Relaxed structures from a DFT study of interstitial Cu at the In core of the Lomer edge dislocation in InP (F-43m)

They can include metastable forms and reference structures, such as a clean host or a free molecule. Learned potentials proposed many of the starting structures, and made any amorphous part.

The defect in the dipole's cell (CuIn280P280, net moment 0.5 μB), relaxed in r2SCAN:
561
Lattice="20.6708 -20.9767 -2.0937 20.6722 20.9767 2.0832 0 0 16.707" pbc="T T T"
In 20.701 -18.766 -0.004
P 22.858 -17.261 -0.004
P 18.731 -17.208 -0.003
In 21.263 -12.774 -0.004
In 25.396 -12.809 -0.005
In 17.207 -12.657 -0.003
In 13.129 -12.459 -0.001
P 27.552 -11.357 -0.006
P 23.347 -11.265 -0.004
P 19.277 -11.205 -0.003
P 11.018 -11.106 -0.001
P 15.229 -11.107 -0.002
In 8.929 -6.938 0
In 13.091 -6.947 -0.001
In 17.181 -6.803 -0.003
In 21.203 -6.747 -0.004
In 25.361 -6.74 -0.005
In 29.586 -6.661 -0.006
In 33.796 -6.66 -0.006
P 11.014 -5.56 -0.001
P 6.921 -5.445 0
P 15.067 -5.377 -0.002
P 19.125 -5.219 -0.003
P 23.235 -5.229 -0.004
P 27.416 -5.181 -0.005
P 35.965 -5.18 -0.007
P 31.69 -5.073 -0.006
Cu 13.508 -3.473 -0.002
In 9.56 -1.271 -0.001
In 12.28 -1.046 -0.001
In 5.696 -0.851 0.001
In 16.306 -0.865 -0.002
In 1.556 -0.77 0.002
In 20.476 -0.766 -0.003
In 24.687 -0.738 -0.003
In 28.959 -0.654 -0.005
In 34.424 -0.654 -0.006
In 38.694 -0.738 -0.008
P 20.229 -20.21 2.085
In 23.122 -15.787 2.084
In 19.006 -15.745 2.085
P 25.279 -14.318 2.083
P 21.111 -14.249 2.084
P 17.115 -14.087 2.085
In 19.289 -9.751 2.078
In 23.366 -9.764 2.084
In 27.549 -9.806 2.083
In 11.013 -9.706 2.086
In 15.219 -9.708 2.087
P 8.916 -8.333 2.091
P 13.119 -8.339 2.088
P 25.451 -8.261 2.083
P 17.256 -8.243 2.075
P 21.31 -8.223 2.084
P 29.617 -8.217 2.083
In 11.003 -4.164 2.103
In 7.034 -4.035 2.091
In 18.921 -3.767 2.094
In 23.025 -3.743 2.085
In 27.268 -3.666 2.083
In 36.117 -3.666 2.081
In 31.693 -3.518 2.082
P 9.063 -2.611 2.094
P 12.966 -2.597 2.067
P 5.245 -2.284 2.091
P 16.812 -2.27 2.101
P 20.891 -2.217 2.087
P 25.048 -2.209 2.085
P 38.336 -2.21 2.08
P 29.362 -2.117 2.083
P 34.021 -2.117 2.082
In 8.503 2.007 2.09
In 13.537 2.036 2.094
In 4.208 2.181 2.091
In 17.831 2.18 2.083
In 22.012 2.213 2.086
In 26.095 2.249 2.084
In 37.289 2.248 2.081
In 33.468 2.749 2.081
In 29.915 2.751 2.084
P 11.021 3.207 2.087
P 6.46 3.607 2.088
P 15.589 3.617 2.088
P 19.853 3.713 2.084
P 23.981 3.77 2.085
P 27.808 4.067 2.084
P 35.576 4.065 2.081
P 31.692 4.466 2.082
In 8.944 8.006 2.088
In 13.098 8.009 2.088
In 17.316 8.171 2.087
In 21.447 8.202 2.085
In 25.503 8.324 2.085
In 29.578 8.518 2.083
P 11.02 9.6 2.088
P 15.16 9.622 2.088
P 19.364 9.712 2.086
P 23.43 9.771 2.085
P 27.481 9.873 2.084
In 25.511 14.133 2.084
In 17.349 14.237 2.087
In 21.503 14.23 2.085
P 19.472 15.748 2.086
P 23.581 15.743 2.085
In 15.05 -4.025 2.22
In 20.702 -18.767 4.173
P 22.859 -17.262 4.171
P 18.732 -17.208 4.173
In 21.262 -12.772 4.17
In 25.397 -12.81 4.171
In 17.209 -12.655 4.173
In 13.129 -12.457 4.175
P 27.552 -11.357 4.171
P 23.348 -11.266 4.172
P 19.278 -11.2 4.167
P 11.019 -11.104 4.176
P 15.231 -11.106 4.175
In 13.074 -6.952 4.183
In 8.936 -6.931 4.181
In 17.211 -6.854 4.184
In 21.211 -6.748 4.175
In 25.365 -6.741 4.172
In 29.588 -6.661 4.171
In 33.797 -6.66 4.171
P 11.016 -5.555 4.19
P 15.107 -5.488 4.234
P 6.925 -5.442 4.182
P 19.13 -5.234 4.178
P 23.241 -5.229 4.173
P 27.418 -5.18 4.172
P 35.965 -5.18 4.17
P 31.692 -5.072 4.171
In 9.627 -1.246 4.171
In 12.369 -1.185 4.193
In 1.562 -0.77 4.179
In 5.714 -0.849 4.179
In 16.334 -0.834 4.192
In 20.483 -0.765 4.177
In 24.69 -0.738 4.174
In 28.96 -0.654 4.171
In 34.425 -0.654 4.17
In 38.696 -0.738 4.168
P 7.935 0.611 4.176
P 14.115 0.617 4.167
P 3.75 0.736 4.178
P 18.298 0.744 4.177
P 22.487 0.769 4.174
P 26.695 0.832 4.172
P 36.691 0.831 4.169
P 30.575 1.371 4.172
P 32.808 1.37 4.169
In 11.021 4.805 4.179
In 6.654 5.101 4.177
In 15.388 5.109 4.178
In 19.589 5.189 4.173
In 23.707 5.234 4.173
In 27.693 5.499 4.173
In 35.689 5.498 4.169
In 31.691 5.817 4.171
P 8.92 6.437 4.176
P 13.122 6.44 4.176
P 17.435 6.661 4.176
P 21.599 6.726 4.173
P 25.596 6.892 4.173
P 29.586 7.129 4.171
P 33.797 7.129 4.171
In 11.02 11.164 4.176
In 15.162 11.173 4.176
In 19.344 11.214 4.175
In 23.412 11.216 4.174
In 27.489 11.272 4.173
P 17.258 12.716 4.175
P 25.439 12.717 4.174
P 13.092 12.76 4.176
P 21.396 12.752 4.174
In 19.692 17.233 4.174
In 23.805 17.205 4.174
P 21.829 18.753 4.174
P 20.229 -20.21 6.261
In 23.123 -15.787 6.259
In 19.007 -15.745 6.261
P 25.281 -14.32 6.259
P 21.113 -14.249 6.258
P 17.117 -14.087 6.261
In 19.304 -9.767 6.264
In 23.371 -9.765 6.261
In 27.552 -9.806 6.259
In 11.012 -9.709 6.268
In 15.22 -9.708 6.265
P 8.917 -8.333 6.269
P 13.117 -8.346 6.272
P 17.276 -8.27 6.27
P 25.455 -8.261 6.261
P 21.317 -8.227 6.262
P 29.619 -8.217 6.259
In 11.024 -4.133 6.27
In 7.056 -4.019 6.267
In 14.985 -4.012 6.285
In 18.907 -3.768 6.266
In 23.022 -3.743 6.262
In 27.268 -3.665 6.26
In 36.118 -3.665 6.258
In 31.693 -3.517 6.259
P 9.074 -2.586 6.268
P 12.972 -2.58 6.253
P 5.251 -2.283 6.267
P 16.794 -2.284 6.267
P 20.884 -2.222 6.263
P 25.047 -2.209 6.262
P 38.338 -2.209 6.257
P 29.363 -2.117 6.26
P 34.022 -2.117 6.259
In 8.506 2.006 6.266
In 13.535 2.01 6.266
In 4.21 2.18 6.267
In 17.834 2.188 6.266
In 22.013 2.213 6.263
In 26.096 2.249 6.261
In 37.29 2.248 6.257
In 33.469 2.749 6.258
In 29.916 2.751 6.261
P 11.022 3.202 6.264
P 6.461 3.605 6.264
P 15.581 3.606 6.262
P 19.856 3.718 6.264
P 23.982 3.771 6.261
P 27.808 4.066 6.26
P 35.576 4.065 6.257
P 31.693 4.465 6.259
In 8.944 8.005 6.265
In 13.098 8.008 6.265
In 17.316 8.17 6.265
In 21.447 8.201 6.261
In 25.503 8.324 6.262
In 29.58 8.519 6.259
P 11.02 9.599 6.265
P 15.16 9.621 6.264
P 19.364 9.711 6.263
P 23.43 9.77 6.262
P 27.481 9.872 6.262
In 25.515 14.136 6.263
In 17.35 14.237 6.264
In 21.505 14.231 6.263
P 19.473 15.748 6.263
P 23.583 15.743 6.263
In 20.702 -18.766 8.349
P 22.859 -17.26 8.349
In 21.269 -12.781 8.35
In 25.399 -12.811 8.348
P 27.554 -11.357 8.348
P 23.351 -11.268 8.349
In 21.209 -6.748 8.35
In 25.365 -6.74 8.349
In 29.588 -6.661 8.348
In 33.798 -6.66 8.347
P 23.24 -5.23 8.349
P 27.419 -5.18 8.349
P 35.966 -5.18 8.346
P 31.692 -5.072 8.348
In 24.689 -0.737 8.35
In 28.96 -0.653 8.348
In 34.425 -0.654 8.347
In 38.697 -0.738 8.345
P 26.695 0.832 8.349
P 36.691 0.832 8.346
P 30.576 1.371 8.349
P 32.809 1.371 8.346
In 23.707 5.234 8.35
In 27.694 5.498 8.348
In 35.69 5.498 8.345
In 31.692 5.817 8.347
P 25.596 6.892 8.35
P 29.587 7.128 8.347
P 33.798 7.129 8.346
P 18.733 -17.207 8.35
In 17.21 -12.658 8.351
In 13.13 -12.46 8.352
P 19.286 -11.214 8.35
P 11.016 -11.112 8.353
P 15.232 -11.11 8.351
In 8.945 -6.923 8.353
In 13.089 -6.931 8.352
In 17.196 -6.839 8.351
P 11.022 -5.545 8.353
P 6.93 -5.437 8.354
P 15.109 -5.449 8.352
P 19.13 -5.234 8.351
In 9.651 -1.222 8.353
In 12.391 -1.227 8.352
In 1.563 -0.769 8.355
In 5.717 -0.848 8.354
In 16.324 -0.841 8.351
In 20.48 -0.766 8.35
P 7.932 0.613 8.354
P 14.108 0.612 8.352
P 3.751 0.736 8.355
P 18.292 0.737 8.351
P 22.485 0.768 8.35
In 11.022 4.802 8.353
In 6.655 5.098 8.354
In 15.385 5.101 8.352
In 19.59 5.194 8.351
P 8.921 6.436 8.353
P 13.121 6.438 8.352
P 17.431 6.658 8.352
P 21.601 6.728 8.35
In 11.022 11.164 8.353
In 15.163 11.173 8.353
In 19.345 11.214 8.351
In 23.413 11.216 8.351
In 27.491 11.274 8.351
P 17.259 12.716 8.352
P 25.44 12.717 8.351
P 13.094 12.76 8.353
P 21.397 12.752 8.351
In 19.694 17.235 8.351
In 23.811 17.208 8.35
P 21.832 18.754 8.35
P 20.229 -20.21 10.438
In 23.123 -15.787 10.438
In 19.007 -15.745 10.439
P 25.28 -14.318 10.437
P 21.112 -14.249 10.442
P 17.117 -14.087 10.44
In 19.304 -9.767 10.436
In 23.371 -9.765 10.437
In 27.552 -9.806 10.436
In 11.012 -9.709 10.437
In 15.22 -9.708 10.438
P 8.917 -8.333 10.438
P 13.117 -8.346 10.432
P 17.276 -8.27 10.432
P 25.455 -8.261 10.437
P 21.317 -8.227 10.437
P 29.619 -8.217 10.436
In 11.024 -4.133 10.435
In 7.056 -4.019 10.441
In 14.984 -4.012 10.419
In 18.907 -3.768 10.435
In 23.022 -3.743 10.437
In 27.268 -3.665 10.437
In 36.118 -3.665 10.435
In 31.693 -3.517 10.436
P 9.074 -2.586 10.437
P 5.25 -2.283 10.442
P 16.794 -2.283 10.435
P 20.884 -2.222 10.438
P 25.047 -2.209 10.438
P 38.338 -2.209 10.434
P 29.363 -2.117 10.436
P 34.022 -2.117 10.435
In 8.505 2.006 10.441
In 13.535 2.01 10.438
In 4.209 2.181 10.443
In 17.834 2.188 10.435
In 22.013 2.213 10.438
In 26.096 2.249 10.438
In 37.29 2.249 10.434
In 29.916 2.752 10.437
In 33.47 2.75 10.434
P 11.023 3.202 10.442
P 6.46 3.605 10.443
P 15.581 3.607 10.441
P 19.856 3.718 10.439
P 23.982 3.771 10.438
P 27.809 4.067 10.438
P 35.577 4.067 10.434
P 31.693 4.466 10.436
In 8.945 8.005 10.441
In 13.098 8.008 10.44
In 17.316 8.169 10.439
In 21.447 8.201 10.44
In 25.502 8.323 10.438
In 29.577 8.514 10.437
P 11.021 9.599 10.441
P 15.16 9.621 10.441
P 19.364 9.711 10.439
P 23.429 9.77 10.439
P 27.48 9.87 10.437
In 25.521 14.141 10.437
In 17.351 14.238 10.44
In 21.507 14.232 10.439
P 19.474 15.748 10.439
P 23.586 15.744 10.438
P 12.971 -2.579 10.452
In 20.701 -18.766 12.527
P 22.858 -17.261 12.526
P 18.732 -17.208 12.527
In 21.262 -12.773 12.53
In 25.397 -12.809 12.525
In 17.209 -12.655 12.528
In 13.129 -12.457 12.529
P 27.552 -11.357 12.525
P 23.347 -11.266 12.527
P 19.277 -11.2 12.533
P 11.019 -11.104 12.53
P 15.231 -11.106 12.528
In 13.074 -6.951 12.521
In 8.936 -6.931 12.526
In 17.211 -6.854 12.518
In 21.211 -6.748 12.525
In 25.365 -6.741 12.525
In 29.588 -6.661 12.524
In 33.797 -6.66 12.524
P 11.016 -5.555 12.515
P 15.107 -5.488 12.47
P 6.925 -5.442 12.525
P 19.13 -5.233 12.523
P 23.241 -5.229 12.525
P 27.418 -5.18 12.525
P 35.965 -5.18 12.523
P 31.692 -5.072 12.524
In 9.626 -1.246 12.534
In 12.368 -1.184 12.511
In 1.562 -0.769 12.532
In 5.713 -0.849 12.529
In 16.334 -0.834 12.511
In 20.483 -0.765 12.523
In 24.69 -0.738 12.526
In 28.96 -0.653 12.525
In 34.425 -0.654 12.524
In 38.697 -0.738 12.522
P 7.934 0.611 12.531
P 14.115 0.617 12.537
P 3.75 0.737 12.532
P 18.298 0.744 12.524
P 22.487 0.769 12.526
P 26.695 0.832 12.526
P 36.691 0.832 12.522
P 30.575 1.371 12.526
P 32.809 1.371 12.523
In 11.021 4.805 12.527
In 6.655 5.101 12.53
In 15.388 5.108 12.525
In 19.589 5.189 12.529
In 23.707 5.233 12.527
In 27.693 5.498 12.527
In 35.69 5.498 12.523
In 31.692 5.817 12.525
P 8.92 6.437 12.53
P 13.122 6.439 12.529
P 17.435 6.661 12.528
P 21.599 6.726 12.528
P 25.596 6.891 12.527
P 29.586 7.128 12.527
P 33.797 7.129 12.525
In 11.022 11.164 12.529
In 15.163 11.173 12.529
In 19.345 11.214 12.527
In 23.413 11.217 12.526
In 27.491 11.274 12.524
P 17.259 12.716 12.528
P 25.44 12.717 12.524
P 13.094 12.76 12.529
P 21.397 12.752 12.527
In 19.694 17.235 12.528
In 23.811 17.208 12.526
P 21.832 18.754 12.527
In 15.049 -4.024 14.483
P 20.225 -20.21 14.615
In 23.122 -15.787 14.614
In 19.006 -15.746 14.616
P 25.279 -14.318 14.614
P 21.111 -14.249 14.616
P 17.115 -14.087 14.616
In 19.289 -9.751 14.622
In 23.366 -9.763 14.615
In 27.549 -9.805 14.613
In 11.013 -9.705 14.619
In 15.218 -9.708 14.616
P 8.916 -8.334 14.615
P 13.12 -8.339 14.616
P 25.451 -8.261 14.614
P 17.256 -8.244 14.626
P 21.31 -8.223 14.615
P 29.617 -8.217 14.613
In 11.002 -4.164 14.602
In 7.034 -4.034 14.616
In 18.921 -3.767 14.607
In 23.025 -3.743 14.614
In 27.268 -3.665 14.614
In 36.117 -3.665 14.611
In 31.693 -3.518 14.613
P 9.063 -2.611 14.611
P 12.965 -2.597 14.637
P 5.245 -2.284 14.617
P 16.812 -2.27 14.601
P 20.891 -2.217 14.614
P 25.048 -2.209 14.615
P 38.336 -2.209 14.61
P 29.362 -2.117 14.613
P 34.021 -2.117 14.612
In 8.503 2.007 14.617
In 13.537 2.036 14.61
In 4.209 2.181 14.619
In 17.831 2.18 14.618
In 22.012 2.212 14.615
In 26.095 2.249 14.615
In 37.29 2.248 14.611
In 33.469 2.749 14.612
In 29.915 2.751 14.614
P 11.022 3.207 14.618
P 6.46 3.607 14.619
P 15.589 3.617 14.616
P 19.852 3.713 14.619
P 23.981 3.77 14.615
P 27.808 4.066 14.615
P 35.576 4.065 14.611
P 31.692 4.465 14.613
In 8.944 8.006 14.618
In 13.098 8.009 14.617
In 17.316 8.171 14.616
In 21.447 8.202 14.615
In 25.503 8.324 14.614
In 29.58 8.519 14.614
P 11.02 9.6 14.618
P 15.16 9.622 14.617
P 19.364 9.712 14.616
P 23.43 9.77 14.614
P 27.481 9.872 14.612
In 25.515 14.136 14.612
In 17.35 14.237 14.617
In 21.505 14.231 14.615
P 19.473 15.748 14.616
P 23.583 15.743 14.614
P 7.913 0.618 16.707
P 14.122 0.643 16.706
P 3.74 0.739 16.709
P 18.274 0.722 16.704
P 22.481 0.767 16.704
P 26.692 0.831 16.703
P 36.689 0.832 16.699
P 30.574 1.371 16.703
P 32.807 1.37 16.7
In 11.022 4.808 16.706
In 6.654 5.101 16.707
In 15.389 5.11 16.705
In 19.59 5.191 16.705
In 23.707 5.234 16.703
In 27.693 5.499 16.703
In 35.689 5.497 16.699
In 31.691 5.817 16.701
P 8.92 6.438 16.707
P 13.122 6.441 16.706
P 17.435 6.663 16.705
P 21.6 6.727 16.704
P 25.596 6.892 16.703
P 29.586 7.129 16.702
P 33.797 7.129 16.7
In 11.02 11.164 16.706
In 15.162 11.173 16.706
In 19.344 11.214 16.704
In 23.412 11.216 16.703
In 27.489 11.272 16.701
P 17.259 12.716 16.705
P 25.439 12.716 16.701
P 13.093 12.76 16.706
P 21.396 12.752 16.704
In 19.692 17.234 16.704
In 23.805 17.205 16.702
P 21.828 18.754 16.703
